First-principles data

* Ga6ScAlO12 (R-3): PBEsol low-frequency dielectric constant 21
* Zr$_2$VAl$_3$ (R$\bar{3}$m), under uniaxial strain of +2.4% in the [0001] direction: LDA magnetic moment 0.0 μ_B/atom
* ordered Ga$_{0.2}$Al$_{0.8}$As (Cm): r²SCAN enthalpy of formation -0.6 eV atom⁻¹
* HgPbS2 (P-4m2): LDA V/N 29 Å^3/atom
* Ca$_2$SnF$_8$ (C2/m): r²SCAN minimum first-shell coordination distance d$_{min}$ of Sn 1.936 Å, largest Sn–ligand distance in the first coordination shell 1.989 Å
* Ba2ScNaO4 (P4/mmm): LDA (remark: doubtful) ε$_∞$ (isotropic average) 4.809, n$_∞$ (orientational average) 2.193
* HgSiS (Pmn2$_1$): LDA enthalpy of formation -0.1 eV atom⁻¹
* C$_2$Si$_3$ (R3m): HSE06 calculated electronic band gap 0.0 eV
* Au5AgSi (P4/mmm): PBEsol bulk modulus B$_0$ 152 GPa
* Mg$_2$Hg$_2$SSe$_3$ (P3m1), (10$\bar{1}$0) in-plane biaxial strain of -3%, no out-of-plane cell relaxation: HSE06 average nearest-neighbor distance 2.516 Å, minimum first-shell coordination distance d$_{min}$ of S 2.411 Å, largest S–ligand distance in the first coordination shell 2.537 Å
* La$_2$CoGa (R3m): AM05 ⟨v$_F$⟩ 1.958 10⁵ m/s
* Ba2CdTe2F2 (P-4m2): PBEsol+D3 V/N 27 Å^3/atom